2 H added to a regular Si-Si bond near the interface of SiO2 on Si-strained Si0.75Ge0.25(001), distance from interface 1 into the Si0.75Ge0.25: 1.5 Å | HSE06 (remark: one site in one model; one charge is only metastable; this method missed its lab check) | thermodynamic charge transition level ε(+2/+1) referenced to the Si0.75Ge0.25 valence band maximum -1.10 eV